We ran HSE06 on TcBr4 in Pbca and found that its computed smallest valence-to-conduction band separation at the same k-point is 2.24 eV.